{"formula": "the gas-phase reaction PMe2I → PMe2 + I", "xc": "a collision-limit estimate on r²SCAN-D4//PBE0-D3(BJ)", "remark": "not checked against measurements", "log10(k∞,max/s⁻¹) at 200 °C": -7.6, "log10(k∞,max/s⁻¹) at 300 °C": -3.4, "log10(k∞,max/s⁻¹) at 400 °C": -0.5}
{"formula": "gas-phase reaction GeCl2(OH)2 → GeCl2(OH) + OH", "xc": "a collision-limit estimate on CCSD(T)//PBE0-D3(BJ)", "remark": "not checked against measurements", "log10(k∞,max/s⁻¹) at 200 °C": -28.5, "log10(k∞,max/s⁻¹) at 300 °C": -20.3, "log10(k∞,max/s⁻¹) at 400 °C": -14.6}
{"formula": "gas-phase reaction Ir(nacnac)3 → Ir(nacnac)2 + nacnac", "case": "nacnac: N,N'-dimethyl-2,4-pentanediiminato", "xc": "a collision-limit estimate on r²SCAN-D4//PBE0-D3(BJ)", "remark": "not checked against measurements", "log10(k∞,max/s⁻¹) at 200 °C": -12.2, "log10(k∞,max/s⁻¹) at 300 °C": -6.0, "log10(k∞,max/s⁻¹) at 400 °C": -1.6}
{"formula": "gas-phase reaction Cr(dmp)3 → Cr(dmp)2 + dmp", "case": "dmp: 3-dimethylaminopropyl", "xc": "a collision-limit estimate on PBE0-D3(BJ)", "remark": "not checked against measurements", "log10(k∞,max/s⁻¹) at 200 °C": 6.1, "log10(k∞,max/s⁻¹) at 300 °C": 8.9, "log10(k∞,max/s⁻¹) at 400 °C": 10.9}
{"formula": "gas-phase reaction Ge(NMe2)(OiPr)3 → Ge(OiPr)3 + NMe2", "xc": "a collision-limit estimate on r²SCAN-D4//PBE0-D3(BJ)", "remark": "not checked against measurements", "log10(k∞,max/s⁻¹) at 200 °C": -10.6, "log10(k∞,max/s⁻¹) at 300 °C": -5.2, "log10(k∞,max/s⁻¹) at 400 °C": -1.4}
{"formula": "gas-phase reaction InMe2(NMe2) → InMe2 + NMe2", "xc": "a collision-limit estimate on ωB97M(2)//PBE0-D3(BJ)", "remark": "not checked against measurements", "log10(k∞,max/s⁻¹) at 200 °C": -10.3, "log10(k∞,max/s⁻¹) at 300 °C": -5.0, "log10(k∞,max/s⁻¹) at 400 °C": -1.4}
{"formula": "the gas-phase reaction ZnHMe → ZnMe + H", "xc": "a collision-limit estimate on PBE0-D3(BJ)", "remark": "not checked against measurements", "log10(k∞,max/s⁻¹) at 200 °C": -18.3, "log10(k∞,max/s⁻¹) at 300 °C": -12.2, "log10(k∞,max/s⁻¹) at 400 °C": -7.9}
{"formula": "gas-phase reaction ReCp(vtms)(CO)2 → ReCp(CO)2 + SiMe3(vinyl)", "case": "vtms: vinyltrimethylsilane", "xc": "a collision-limit estimate on r²SCAN-D4//PBE0-D3(BJ)", "remark": "not checked against measurements", "log10(k∞,max/s⁻¹) at 200 °C": -4.5, "log10(k∞,max/s⁻¹) at 300 °C": -0.1, "log10(k∞,max/s⁻¹) at 400 °C": 2.9}